Task: estimate the DFT-PBEsol result for cubic VMn [Pm3̄m].
Answer: electronic density of states near the Fermi level (within about 0.4 eV) 0.507 states/eV per atom

Q: What does DFT-PBEsol give for a neutral scandium-site vacancy in hexagonal ScPt₃Al₂ [P6₃/mmc] (48-atom cell)?
A: The electronic density of states near the Fermi level (within about 0.4 eV) is 0.318 states/eV per atom.

Task: estimate the vdW-DF-cx result for orthorhombic TaTiNbMo₅ [Fmm2].
Answer: electronic density of states near the Fermi level (within about 0.4 eV) 0.750 states/eV per atom

Task: estimate the r²SCAN+SOC result for trigonal TaNb₂W₃C₃ [P3m1].
Answer: electronic density of states near the Fermi level (within about 0.4 eV) 0.349 states/eV per atom

Q: What does r²SCAN+SOC give for a neutral palladium-site vacancy (site 4 of 5) in tetragonal Sc₃ZrPd₁₂ [P4/mmm] (32-atom cell)?
A: The electronic density of states near the Fermi level (within about 0.4 eV) is 0.451 states/eV per atom.

Task: estimate the DFT (r2SCAN) result for Ca substituting for Ba (9-fold site) in Ba5V5O14 [P-3m1] (1 in 5).
Answer: electronic density of states near the Fermi level (within about 0.4 eV) 0.258 states/eV per atom, near-EF spin polarization 93.21 %, total spin magnetic moment of the cell 7 μB and largest local magnetic moment (spin contribution) 1.874 μB

Q: What does DFT (LDA) give for a neutral germanium-site vacancy in tetragonal Zr₄NiGe [I422] (24-atom cell)?
A: The electronic density of states near the Fermi level (within about 0.4 eV) is 1.215 states/eV per atom.

Task: estimate the r²SCAN+SOC result for Cd substituting for Au in Y4AuCu2Zn [R-3m] (1 in 4).
Answer: electronic density of states near the Fermi level (within about 0.4 eV) 0.652 states/eV per atom

Task: estimate the DFT (LDA) result for PtPS [P213].
Answer: electronic density of states near the Fermi level (within about 0.4 eV) 0.474 states/eV per atom

Q: What does TM give for molybdenum on the zirconium site in tetragonal MnFeZrSi₂ [I4̄m2] (1 in 5)?
A: The electronic density of states near the Fermi level (within about 0.4 eV) is 0.638 states/eV per atom, the near-EF spin polarization is -18.44 %, the total spin magnetic moment of the cell is 21.34 μB and the largest local magnetic moment (spin contribution) is 2.447 μB.

Task: estimate the DFT-PBEsol result for a neutral copper-site vacancy in cubic MgYNiCu [F4̄3m] (32-atom cell).
Answer: electronic density of states near the Fermi level (within about 0.4 eV) 0.676 states/eV per atom

Q: What does BEEF-vdW give for Cr substituting for Ni (6-fold site) in MnNi5Se8 [I-4m2] (1 in 10)?
A: The electronic density of states near the Fermi level (within about 0.4 eV) is 0.599 states/eV per atom, the near-EF spin polarization is -15.56 %, the total spin magnetic moment of the cell is 6.16 μB and the largest local magnetic moment (spin contribution) is 3.126 μB.

Task: estimate the DFT-PBEsol result for a neutral sulfur interstitial in monoclinic Sc₆S₅ [C2/m] (33-atom cell).
Answer: electronic density of states near the Fermi level (within about 0.4 eV) 0.501 states/eV per atom

Q: What does hybrid DFT (HSE06) give for Pb substituting for Ga in ScPd2Ga [Fm-3m] (6.25% Pb)?
A: The electronic density of states near the Fermi level (within about 0.4 eV) is 0.372 states/eV per atom.

Q: What does hybrid DFT (HSE06) give for rhombohedral PtPd₂Ge₄ [R3̄m]?
A: The electronic density of states near the Fermi level (within about 0.4 eV) is 0.293 states/eV per atom.

Task: estimate the hybrid DFT (HSE06) result for tetragonal Rh₃Al [P4/mbm].
Answer: electronic density of states near the Fermi level (within about 0.4 eV) 0.533 states/eV per atom